HISS gives an N dangling bond (backed by three Ga) near the interface of Al2SiO5 on GaN(0001) (1.1 Å into the GaN from interface 2, the N face, (000-1), of GaN against Al2SiO5, total charge +1, reaction: among the atoms of N-H + H on an anion, a step that breaks N-H and O-H and forms N-H and O-H) (remark: one path at one site in one model; a more direct path may be much lower; more than one step, with one saddle converged; not checked against measurements) a reverse energy barrier of 1.92 eV. RPBE//r²SCAN+rVV10 gives the reaction O-H* + SiH(NMe2)3 → O-SiH(NMe2)2* + HNMe2 (first ligand exchange) on OH-terminated amorphous SiO2 (4.1 OH/nm²) (1.45 nm² slab cell) (remark: r2SCAN+rVV10 missed its lab check on barriers; a higher saddle may lie on the way; a lower path may exist; one patch of a glass that a learned potential made; the saddle covers only a later part of the step; the saddle covers only part of the step) an energy barrier of the reverse surface reaction, from adsorbed products of 1.01 eV. RPBE//r²SCAN+rVV10 predicts that the ligand transfer F* + Si(CH3)4 → CH3* + SiF(CH3)3, which hands CH3 to a top Pb atom (originally bonded to 7 F) on β-phase PbF2(111) (lateral cell area of 1.35 nm²) (remark: r2SCAN+rVV10 missed its lab check on barriers; a lower path may exist; a surface atom is also pulled from its site; may include a rearrangement of the surface) has a transition-state energy relative to the adsorbed products of 1.52 eV. HSE gives a Si dangling bond (backed by two Si and one Ge, a model of the Pb1 centre) near the interface of SiO2 on pseudomorphic Si0.5Ge0.5(001) with the in-plane lattice constant of Si (1.0 Å into the Si0.5Ge0.5 from interface 1, total charge 0, reaction: Si-H → H in one of that atom's back bonds) (remark: one path at one site in one model; the end is hardly a minimum; this method missed its lab check) a reverse energy barrier of 0.03 eV and an energy difference between final and initial states, E_f − Ei of 1.89 eV. HSE06-D3(BJ)//r²SCAN+rVV10 gives the etch step (*Ge)GeF3 + H2O(g) → *GeH + GeF3(OH)(g) (H2O breaking the last Ge-Ge back bond; once the site has reacted with 2 HF) on Ge(111), with one H on each top Ge atom (1.25 nm² cell) (remark: r2SCAN+rVV10 missed its lab check on barriers; its electronic state is in doubt; may include the relief of strain in an etched pit) a backward activation energy Ea,b (adsorbed products as reference) of 2.04 eV. rev-vdW-DF2//r²SCAN+rVV10 predicts that the reaction Ge2H6(g) → GeH3* + GeH3* (dissociative adsorption) at the two atoms of one dimer (bare Si and bare Si) on H-terminated Si0.75Ge0.25(001)-(2×1) apart from the reaction site (2.41 nm² slab cell) (remark: r2SCAN+rVV10 missed its lab check on barriers; a lower path may exist; a structure isn't fully relaxed; one random arrangement of the alloy; other bonds change too; the product isn't quite the equation's) has a barrier for the reverse reaction of 1.61 eV. HSE06-D3(BJ)//r²SCAN+rVV10 with a ωB97M-V cluster correction predicts that the etch step (*N)2(*NH)SiF + Cl(g) → (*N)2SiClF + *NH• (Cl• breaking the Si-N back bond (to *NH), from the Si side) on β-Si3N4(0001) with 6.0 F and 6.0 NH per nm² (1.50 nm² cell) (remark: r2SCAN+rVV10 missed its lab check on barriers; a higher saddle may lie on the way; a lower path may exist; any barrier to the etchant's arrival is left out; other bonds change too; semilocal DFT tends to lower or remove radicals' barriers; the saddle covers only a later part of the step; the saddle covers only part of the step; the saddle may be that of another motion) has a reverse activation barrier, Ea,rev of 0.50 eV. HSE gives silicon dangling bond with two Si neighbors and one O neighbor, near the interface between Si(001) and HfO2 (0.4 Å into the Si from interface 1, the upper (001) face of Si against HfO2, total charge 0, reaction: Si• + NH3 → Si-NH2 + H) (remark: one path at one site in one model; the bonds that change differ from those named; the released atom ends up bonded, not free; the products have a lower arrangement; not checked against measurements) a reverse energy barrier of 0.44 eV. RPBE gives an O vacancy near the interface of amorphous Y2O3 on amorphous SiO2 (1.3 Å into the amorphous Y2O3 from interface 1, total charge 0, reaction: among the atoms of the O vacancy + H2, a step that breaks Y-O, Y-H, Y-O and Y-H and forms Y-H, Y-O, Y-H and Y-H) (remark: one path at one site in one model; a more direct path may be much lower; an end point may not be fully relaxed; more than one step, with one saddle converged; the path dips below its end; not checked against measurements) a reverse energy barrier of 1.14 eV. HSE06-D3(BJ)//r²SCAN+rVV10 gives the etch step HF(g) → F (on 3 Zn) + H (on 1 O), with the surface's O-Zn parted (HF splitting its H-F bond, starting over Zn and O) on fluorinated w-ZnO(10-10) bearing 11.9 F per nm² (periodic slab with a lateral area of 1.34 nm²) (remark: not checked against measurements; a higher saddle may lie on the way; a lower path may exist; the saddle covers only a later part of the step; the saddle covers only part of the step; the surface is metastable, as it has a lower form) a reverse activation barrier of 0.09 eV. r²SCAN+rVV10 predicts that the ligand transfer F* + HBr → Br* + HF, which hands Br to a top Sc atom (originally bonded to 5 F) on 5-coordinated surface site of ScF3 (100) (lateral cell area of 1.62 nm²) (remark: this method missed its lab check on barriers; a higher saddle may lie on the way; a lower path may exist; the saddle covers only a later part of the step; the saddle covers only part of the step; the saddle may be that of another motion) has a transition-state energy relative to the adsorbed products of 0.13 eV. r²SCAN+rVV10 gives the etch step (*Si)Si(OH)3 + H2O(g) + H2O(g) → *SiH + H2O(g) + Si(OH)4(g) (H2O breaking the last Si-Si back bond, with a second H2O as the proton's relay; once the site has reacted with 2 H2O) on (110)-oriented silicon in which every top surface atom carries one H atom (periodic slab with a lateral area of 1.25 nm²) (remark: this method missed its lab check on barriers; a lower path may exist; in some methods the barrier is that of a needless saddle; may include the relief of strain in an etched pit; the relay never takes the proton) an Ea,rev (from an intermediate) of 3.60 eV. r²SCAN+rVV10 predicts that the etch step *TiI3 + *I → TiI4(g) (the Ti is an adatom, and takes I from the terrace) on Ti(0001) with a terrace I coverage of 3.4 nm⁻² (lateral cell area of 1.19 nm²) (remark: not checked against measurements; a higher saddle may lie on the way; other bonds change too; r2SCAN+rVV10's magnetism here may be an artefact; the reference surface isn't in its lowest form) has a transition-state energy relative to the adsorbed products of 0.11 eV.